Simulation summary

a-InGaZnO₄ at a low density of 5.53 g/cm³, Zn atom (with a share of the trapped electrons; neighbours O at 1.99, 2.02 and 2.15 Å; nearest metal Ga at 2.44 Å; 2.67 Å from the defect) at an O vacancy holding one H (charge -1; as H on metal; the missing O was bonded to 2 In and 1 Zn; nearest metals In at 2.0 Å, In at 2.1 Å, Zn at 2.7 Å, Zn at 3.5 Å and In at 3.6 Å) by r2SCAN ΔSCF (remark: not checked against measurements; a learned potential made the glass; it may ionize in a larger cell; metals trap two of the electrons, and in HSE06 such forms are almost never as stable as charge +1; without the cell's charged background, about 0.2 eV higher per unit of positive charge) -> zinc 2p core-level binding energy minus its mean value in the film without defects -0.02 eV
wurtzite ZnO (P6₃mc, hexagonal), pair made of a Cu atom occupying a Zn lattice site and a missing O atom, charge -1, atom: Zn with 4 O at 1.95 to 1.99 Å, 3.2 Å from the defect by HSE06 ΔSCF on r2SCAN geometries (remark: such values missed their lab check, which had only other elements) -> Zn 2p binding energy shift with respect to the pristine bulk -0.52 eV
amorphous In-Zn oxide (In:Zn = 1:3), Zn atom (neighbours O at 1.90, 1.93 and 2.11 Å; H at 1.55 Å; nearest metal Zn at 2.55 Å; 1.55 Å from the defect) at an O vacancy holding one H (charge -1; as H on metal; the missing O was bonded to 1 In and 3 Zn; nearest metals Zn at 1.5 Å, Zn at 2.0 Å, Zn at 2.1 Å, In at 2.1 Å and In at 3.5 Å) by HSE06 ΔSCF on r2SCAN geometries (remark: not checked against measurements; a learned potential made the glass; it may ionize in a larger cell; metals trap two of the electrons, and in HSE06 such forms are almost never as stable as charge +1; without the cell's charged background, about 0.2 eV higher per unit of positive charge) -> zinc 2p core-level binding energy minus its mean value in the film without defects 0.25 eV
amorphous InZnO_x (In/Zn = 1/5), nearest metal to an H on metal at an O vacancy holding one H (charge +1) by LAK ΔSCF on r2SCAN geometries (remark: not checked against measurements; a learned potential made the glass; without the cell's charged background, about 0.2 eV higher per unit of positive charge; some sites include a lasting rearrangement of the glass) -> average Zn 2p binding energy shift for 5 sites occupied by Zn, with respect to the Zn average in the defect-free film 0.27 eV, Zn 2p BE shift vs. the defect-free film's Zn mean (lowest of 5 Zn sites) -0.03 eV, XPS binding-energy shift of Zn 2p from the zinc average in the defect-free film (highest value among 5 sites where the probed atom is Zn) 0.50 eV